Computed values

compound; case; functional; remark; result
HfF₄ (amorphous); ligand transfer F* + Ga(CH3)3 → CH3* + GaF(CH3)2, which hands CH3 to a top Hf atom (originally bonded to 6 F), A = 1.39 nm² per surface cell; ωB97M-V//r2SCAN+rVV10; "r2SCAN+rVV10 missed its lab check on barriers; a higher saddle may lie on the way; one site of one small amorphous model"; "activation barrier (from the adsorbed state) 0.02 eV; transition-state energy (relative to the separated reactants) -0.88 eV; reverse barrier (from the adsorbed products) 0.05 eV"
dimerized Ge(100)-(2×1) with one terminal Ge-H bond per dimer atom; etch step (*Ge)2(*GeH)GeH + H2O(g) → (*Ge)2GeH(OH) + *GeH2 (H2O breaking the Ge-Ge dimer bond), 1.28 nm² slab model; rev-vdW-DF2//r2SCAN+rVV10; r2SCAN+rVV10 missed its lab check on barriers; "activation barrier (from the adsorbed state) 1.21 eV; overall barrier (largest rise from any state to a later one) 1.21 eV"
(10-14) facet of MgCl₂; ligand transfer Cl* + HI → I* + HCl, which hands I to a top Mg atom (originally bonded to 5 Cl), A = 1.56 nm² per surface cell; HSE06-D3(BJ)//r2SCAN+rVV10; "r2SCAN+rVV10 missed its lab check on barriers; a lower path may exist; the saddle may be that of another motion"; "activation barrier (from the adsorbed state) 0.82 eV; transition-state energy (relative to the separated reactants) 0.43 eV; reverse barrier (from the adsorbed products) 0.22 eV"
SiO₂(0001) (α-quartz) with a surface hydroxyl density of 9.7 nm⁻² in the form of geminal silanols; etch step (*O)2SiF2 + HF(g) → (*O)SiF3 + *OH (HF breaking the Si-O back bond, with a neighbouring group of the surface as the proton's relay), A = 1.44 nm² per surface cell; r2SCAN+rVV10; "this method missed its lab check on barriers; a higher saddle may lie on the way; the saddle covers only a later part of the step"; activation barrier (from the adsorbed state) 1.16 eV
otherwise hydrogen-terminated Ge(001) 2x1 surface; reaction F* + H* → HF(g) (recombinative desorption) at neighbouring atoms of two dimers in one row (Ge-F and Sn-H), lateral cell area of 2.56 nm²; RPBE//r2SCAN+rVV10; r2SCAN+rVV10 missed its lab check on barriers; "activation barrier 1.40 eV; reverse barrier (from the adsorbed products) 0.47 eV; overall barrier (largest rise from any state to a later one, desorption included) 1.40 eV"
amorphous TeO2; reaction Te-O + NH3 → Te-NH2 + H-O of one molecule with one Te-O bond, at one 2.03 Å bond picked as typical, with the attacked Te bonded to 4 O, and the leaving O to 2 Te at an angle of 123° to the bond; PBE0-D3(BJ) on r2SCAN+rVV10 geometries; "barely checked against measurements; a learned potential made the glass; other bonds change too; probably about 0.2 eV too low, to judge by coupled cluster on molecules; includes the molecule's move from another atom, where it may react more easily; the attacked bond doesn't fully break"; activation barrier (from the molecule's lowest state beside the bond) 2.30 eV
OH-terminated α-Al₂O₃(0001) with a bridging-OH coverage of 15.3 per nm²; "reaction O-H* + (O)2MoCl3* → (O)3MoCl2* + HCl (later ligand exchange; following O-H* + MoCl5 → O-MoCl4* + HCl and then O-H* + O-MoCl4* → (O)2MoCl3* + HCl; the grafted Mo is bonded to two O and one OH of the surface), lateral cell area of 1.37 nm²"; HSE06-D3(BJ)//r2SCAN+rVV10; "r2SCAN+rVV10 missed its lab check on barriers; a higher saddle may lie on the way"; "activation barrier 0.61 eV; reverse barrier (from the adsorbed products) 0.11 eV; overall barrier (largest rise from any state to a later one, desorption included) 1.03 eV"
fluorinated wurtzite ZnO (10-10) surface with an F coverage of 11.9 nm⁻²; ligand transfer F* + SiFCl3 → Cl* + SiF2Cl2, which hands Cl to a top Zn atom (originally bonded to 4 F and 1 O), A = 1.34 nm² per surface cell; rev-vdW-DF2//r2SCAN+rVV10; "r2SCAN+rVV10 missed its lab check on barriers; the surface is metastable, as it has a lower form"; "activation barrier (from the adsorbed state) 0.51 eV; transition-state energy (relative to the separated reactants) 0.13 eV; reverse barrier (from the adsorbed products) 1.47 eV; overall barrier (largest rise from any state to a later one, desorption included) 0.51 eV"
otherwise H-covered diamond(111); reaction PH3(g) → PH2* + H* (dissociative adsorption) at two neighbouring top atoms (bare C and bare C), 0.88 nm² cell; RPBE//r2SCAN+rVV10; "r2SCAN+rVV10 missed its lab check on barriers; a spin crossing wasn't calculated; its electronic state is in doubt"; "activation barrier (from the adsorbed state) 0.06 eV; reverse barrier 2.69 eV; overall barrier (largest rise from any state to a later one) 0.17 eV"
hydroxylated m-HfO₂(-111), OH_t = 2.3 nm⁻² and OH_br = 2.3 nm⁻² (t = terminal, br = bridging); "reaction Ru(dmbd)(CO)3 → Ru(dmbd)(CO)2* + CO (neutral ligand's displacement; dmbd = 2,3-dimethylbutadiene), lateral cell area of 1.31 nm²"; ωB97M-V//r2SCAN+rVV10; "not checked against measurements; the barrier may be largely the molecule's release from another site"; "activation barrier (from the adsorbed state) 1.66 eV; transition-state energy (relative to the separated reactants) 0.55 eV; reverse barrier (from the adsorbed products) 0.65 eV; overall barrier (largest rise from any state to a later one, desorption included) 1.66 eV"
borophosphosilicate glass with three B and two P to 14 Si (modelled as Si28B6P4O75); reaction B-O + H2S → B-SH + H-O of one molecule with one B-O bond, at the bond with the lowest transition state found; r2SCAN on r2SCAN+rVV10 geometries; "barely checked against measurements; the glass is a bond-switching model; probably about 0.2 eV too low, to judge by coupled cluster on molecules; the attacked bond doesn't fully break; a higher saddle may lie on the way"; activation barrier (from the molecule's lowest state beside the bond) 1.50 eV
otherwise clean GaN(10-10) slab with a single Sc atom in the nearest like top site that has no bond to the site; "reaction NH3(g) + CH3* → NH2* + CH4(g) (exchange with a surface group; the molecule's H atom bonds to the surface group's C atom, and the rest of the molecule stays on the surface) at a surface Ga atom, neighbouring N site occupied by H, cell area 1.32 nm²"; RPBE//r2SCAN+rVV10; "not checked against measurements; the barrier may be largely the molecule's release from another site"; "activation barrier (from the adsorbed state) 1.55 eV; transition-state energy (relative to the separated reactants) 0.61 eV; reverse barrier (from the adsorbed products) 1.60 eV"
clean GaSb (110) facet; reaction Mg (adatom) + Ga (top layer) → Mg (top layer) + Ga (adatom) (an adatom's exchange into the top layer), lateral cell area of 1.58 nm²; RPBE//r2SCAN+rVV10; not checked against measurements; "activation barrier (largest rise from a minimum to a saddle) 0.63 eV; reverse barrier (largest rise from a minimum to a saddle) 0.45 eV"
hydroxylated (001) surface of anatase TiO₂, bearing 4.7 terminal OH groups per square nanometre; "reaction O-H* + O-Ti(OEt)3* → (O)2Ti(OEt)2* + EtOH (later ligand exchange; following O-H* + Ti(OEt)4 → O-Ti(OEt)3* + EtOH; the grafted Ti is bonded to one O and one OH of the surface), lateral cell area of 1.28 nm²"; HSE06-D3(BJ)//r2SCAN+rVV10; "r2SCAN+rVV10 missed its lab check on barriers; a higher saddle may lie on the way; a lower path may exist"; "activation barrier 0.71 eV; reverse barrier (from the adsorbed products) 0.43 eV; overall barrier (largest rise from any state to a later one, desorption included) 0.85 eV"
fluorinated monoclinic ZrO2(-111), with 18.0 F per nm²; ligand transfer F* + SiHCl(CH3)2 → H* + SiFCl(CH3)2, which hands H to a top Zr atom (originally bonded to 5 F and 3 O), 1.33 nm² cell; r2SCAN+rVV10; "this method missed its lab check on barriers; the starting site has a lower form; the surface is metastable, as it has a lower form"; "activation barrier (from the adsorbed state) 1.07 eV; transition-state energy (relative to the separated reactants) 0.44 eV; reverse barrier (from the adsorbed products) 0.29 eV"
Y₂O₃ in the amorphous state; reaction Y-O + NH3 → Y-NH2 + H-O of one molecule with one Y-O bond, one typical reaction site, bond length 2.16 Å, first shell of the attacked Y: 6 O, of the leaving O: 4 Y at 87°, 100° and 105° to the bond; r2SCAN on r2SCAN+rVV10 geometries; "barely checked against measurements; a learned potential made the glass; other bonds change too; probably about 0.2 eV too low, to judge by coupled cluster on molecules; the search is unsure in glasses with a metal; next to no barrier is left with zero-point energy; the attacked bond doesn't fully break"; activation barrier (from the molecule's lowest state beside the bond) 0.05 eV
(110)-oriented silicon in which every top surface atom carries one H atom; etch step (*Si)(*SiH)2SiH + NF2(g) → (*Si)(*SiH)2Si• + NHF2(g) (NF2• taking H), 1.25 nm² slab model; HSE06-D3(BJ)//r2SCAN+rVV10; "this method missed its lab check on barriers; semilocal DFT tends to lower or remove radicals' barriers"; "activation barrier (from the adsorbed state) 0.49 eV; transition-state energy (relative to the separated reactants) 0.40 eV; reverse barrier (from the adsorbed products) 0.49 eV; overall barrier (largest rise from any state to a later one, desorption included) 0.49 eV"
clean Ni(111); reaction SiMe3(NMe2) → SiMe3* + NMe2* (dissociative adsorption), lateral cell area of 0.83 nm²; rev-vdW-DF2//r2SCAN+rVV10; "r2SCAN+rVV10 missed its lab check on barriers; a lower path may exist; other bonds change too; the saddle covers only part of the step; the saddle may be that of another motion"; "activation barrier (from the adsorbed state) 0.97 eV; transition-state energy (relative to the separated reactants) 0.03 eV; reverse barrier 0.94 eV; overall barrier (largest rise from any state to a later one) 0.97 eV"
Si0.5Ge0.5(100)-(2×1), with one H on each dimer atom; "etch step (*Ge)(*Si)GeH2 → the surface without it + GeH2(g) (GeH2 leaving; once the site has reacted with 1 H2), at the Ge that starts bonded to H at 1.53, H at 1.54, Si at 2.39 and Ge at 2.43 Å, whose 2.39 Å bond breaks, whose 2.43 Å bond breaks, 1.22 nm² cell"; HSE06-D3(BJ)//r2SCAN+rVV10; "r2SCAN+rVV10 missed its lab check on barriers; no saddle was found; one random arrangement of the alloy"; activation barrier 4.29 eV
Ta₃N₅ in the amorphous state; reaction Ta-N + H2S → Ta-SH + H-N of one molecule with one Ta-N bond, for the bond that gave the lowest TS in the search; r2SCAN+rVV10; "barely checked against measurements; a learned potential made the glass; probably about 0.2 eV too low, to judge by coupled cluster on molecules; the search is unsure in glasses with a metal; the molecule may have easier ways to react; the attacked bond doesn't fully break"; activation barrier (from the molecule's lowest state beside the bond) 0.31 eV
β-Si₃N₄(0001) with a mixed termination of 6.0 NH₂ nm⁻² and 6.0 NH nm⁻²; etch step (*N)2(*NH)Si(CH3) + HF(g) → (*N)2(*NH)SiF + CH4(g) (HF replacing CH3), 1.50 nm² slab model; HSE06-D3(BJ)//r2SCAN+rVV10; "r2SCAN+rVV10 missed its lab check on barriers; a higher saddle may lie on the way"; "activation barrier (from the adsorbed state) 2.23 eV; transition-state energy (relative to the separated reactants) 1.51 eV; reverse barrier (from the adsorbed products) 3.34 eV"
Zn₂SiO₄ in the amorphous state; reaction Zn-O + HF → Zn-F + H-O of one molecule with one Zn-O bond, for one 1.95 Å bond chosen as representative, with 4 O around the Zn under attack and 1 Si plus 2 Zn around the leaving O, at 109° and 135° to the bond; rev-vdW-DF2 on r2SCAN+rVV10 geometries; "barely checked against measurements; a learned potential made the glass; other bonds change too; probably about 0.2 eV too low, to judge by coupled cluster on molecules; the search is unsure in glasses with a metal; includes the molecule's move from another atom, where it may react more easily; the attacked bond doesn't fully break; a higher saddle may lie on the way"; activation barrier (from the molecule's lowest state beside the bond) 1.01 eV
bare In0.5Ga0.5As(110); "etch step *AsH2 + *AsH → *As + AsH3(g) (AsH3 forming from AsH2 and a neighbouring AsH; once the site has reacted with 3 HBr), 1.46 nm² cell"; r2SCAN+rVV10; "not checked against measurements; a higher saddle may lie on the way; the alloy is an ordered stand-in; the initial surface may have a lower form"; activation barrier 1.85 eV
otherwise bare AlN(10-10); "reaction GeH4(g) + NH2* → NH(GeH3)* + H2(g) (exchange with a surface group; the molecule's Ge atom gives one of its own H atoms to the leaving group, and takes the surface's) at a surface Al atom, neighbouring N site occupied by H, cell area 1.23 nm²"; rev-vdW-DF2//r2SCAN+rVV10; "not checked against measurements; a lower path may exist; the reference surface relaxed to a lower form; the surface rearranged as it relaxed"; "activation barrier (from an intermediate) 3.20 eV; transition-state energy (relative to the separated reactants) 2.17 eV; reverse barrier (from the adsorbed products) 2.11 eV"
Re(0001) bearing 3.8 terrace O per nm²; etch step *ReO2 + *O → ReO3(g) (the Re is an adatom, and takes O from the terrace), A = 1.05 nm² per surface cell; RPBE//r2SCAN+rVV10; "not checked against measurements; a higher saddle may lie on the way"; "activation barrier 1.02 eV; reverse barrier (from the adsorbed products) 0.58 eV"
clean β2(2×4)-reconstructed InAs(001); "reaction Ga(CH3)3(g) → Ga(CH3)2* + CH3* (dissociative adsorption; Ga(CH3)2 goes to the As atom and CH3 to the In atom) at a threefold atom at the trench's edge and the dimer atom that it bears (bare In and bare As), lateral cell area of 2.96 nm²"; rev-vdW-DF2//r2SCAN+rVV10; r2SCAN+rVV10 missed its lab check on barriers; "activation barrier (from the adsorbed state) 0.03 eV; transition-state energy (relative to the separated reactants) -0.53 eV; reverse barrier 0.39 eV; overall barrier (largest rise from any state to a later one) 0.03 eV"
otherwise H-passivated 3C-SiC(001)-2×1; "reaction SiH2Cl* + H* → SiH2* + HCl(g) (elimination from an adsorbed fragment; the group's Cl leaves with the other site's H, and its Si atom bonds to that site) at the two atoms of one dimer (Si-SiH2Cl and Si-H), lateral cell area of 1.52 nm²"; HSE06-D3(BJ)//r2SCAN+rVV10; "not checked against measurements; a higher saddle may lie on the way; other bonds change too"; "activation barrier 2.87 eV; reverse barrier (from the adsorbed products) 0.30 eV"
clean Ta(110); reaction Ni(CO)4 → Ni(CO)3* + CO* (dissociative adsorption), lateral cell area of 1.23 nm²; rev-vdW-DF2//r2SCAN+rVV10; r2SCAN+rVV10 missed its lab check on barriers; "activation barrier (from the adsorbed state) 0.47 eV; transition-state energy (relative to the separated reactants) -5.88 eV; reverse barrier 0.10 eV"
hydroxylated rutile-SnO₂(110) carrying 4.7 terminal OH nm⁻² and 4.7 bridging OH nm⁻²; "reaction O-H* + O-SnI3* → (O)2SnI2* + HI (later ligand exchange; following O-H* + SnI4 → O-SnI3* + HI; the grafted Sn is bonded to one O and one OH of the surface), lateral cell area of 1.29 nm²"; rev-vdW-DF2//r2SCAN+rVV10; "r2SCAN+rVV10 missed its lab check on barriers; a lower path may exist; sensitive to the slab's thickness; the saddle may be that of another motion"; "activation barrier 1.07 eV; reverse barrier (largest rise from a minimum to a saddle) 0.05 eV; overall barrier (largest rise from any state to a later one, desorption included) 1.27 eV"
HfSiO₄ in the amorphous state; reaction Si-O + NH3 → Si-NH2 + H-O of one molecule with one Si-O bond, for the bond that gave the lowest TS in the search; PBE0-D3(BJ) on r2SCAN+rVV10 geometries; "barely checked against measurements; a learned potential made the glass; probably about 0.2 eV too low, to judge by coupled cluster on molecules; the search is unsure in glasses with a metal; the attacked bond doesn't fully break; includes the molecule's move from another atom, where it may react more easily"; activation barrier (from the molecule's lowest state beside the bond) 1.68 eV
GeSe₂ in the amorphous state; reaction Se-Se + HBr → Se-Br + H-Se of one molecule with one Se-Se bond, for the bond that gave the lowest TS in the search; PBE0-D3(BJ) on r2SCAN+rVV10 geometries; "barely checked against measurements; a learned potential made the glass; probably about 0.2 eV too low, to judge by coupled cluster on molecules"; activation barrier (from the molecule's lowest state beside the bond) 1.25 eV
amorphous CaMgSi2O6; reaction Si-O + HF → Si-F + H-O of one molecule with one Si-O bond, at one 1.65 Å bond picked as typical, with the attacked Si bonded to 4 O, and the leaving O to 2 Si at an angle of 121° to the bond; r2SCAN on r2SCAN+rVV10 geometries; "barely checked against measurements; a learned potential made the glass; other bonds change too; probably about 0.2 eV too low, to judge by coupled cluster on molecules; the search is unsure in glasses with a metal; includes the molecule's move from another atom, where it may react more easily"; activation barrier (from the molecule's lowest state beside the bond) 1.80 eV